First-principles data

- Ba2La2Cu2Ti2O11 (space group P4/mmm): r2SCAN atomic volume 12.9 Å³/atom
- Ba2VN3 (space group Cmce): r²SCAN with spin–orbit coupling intrinsic a-axis conductivity per unit relaxation time (σa/τ) at T = 900 K 0.00026 ×10¹⁸ per Ω m s, intrinsic electrical conductivity in the b direction divided by the relaxation time at 900 K 5.2e-05 ×10¹⁸ per Ω m s, c-axis electrical conductivity per relaxation time σ/τ of the undoped material at 900 K 4.7e-05 ×10¹⁸ per Ω m s